Computed values

Ta3SBr7 [Cm] was studied in r²SCAN+D3(BJ), where its minimum first-shell distance around Ta equals 2.392 Å and its maximum first-shell Ta–neighbour separation r_max equals 2.844 Å.